First-principles data

At the r2SCAN meta-GGA level, La2Pd4As3Te in P-4m2 shows a states at the Fermi level per eV per atom of its element (La 5d) of 0.47, a states at the Fermi level per eV per atom of its element (La 4f) of 0.15, a states at the Fermi level per eV per atom of its element (Pd 4d) of 0.33, a states at the Fermi level per eV per atom of its element (As 4s) of 0.033, a states at the Fermi level per eV per atom of its element (As 4p) of 0.50 and a states at the Fermi level per eV per atom of its element (Te 5s) of 0.064. At the r2SCAN meta-GGA level, Ti₂Ta₃B₆ in Cmmm, No. 65 shows an interband ε2 (0.5 eV) of 51, an interband ε2 (0.75 eV) of 45, an interband ε2 (1 eV) of 36, an interband ε2 (1.25 eV) of 30, an interband ε2 (1.5 eV) of 27 and an interband ε2 (2 eV) of 18. At the r2SCAN+U+rVV10 level, Mo₃SCl₇ in Cm, No. 8 shows a net moment of 0.0 μB/atom. According to r2SCAN meta-GGA, Y2PdPt in Pmc21 has a unscreened plasma energy of free electrons of 3.68 eV, a least unscreened plasma energy over polarisations of 3.01 eV, a lowest plasmon of 11.39 eV, a plasmonic quality −ε1/ε2 at 633 nm of 0.07, a sunlight absorbed by an opaque piece of 44 % and a daylight through a 10 nm film of 34 %.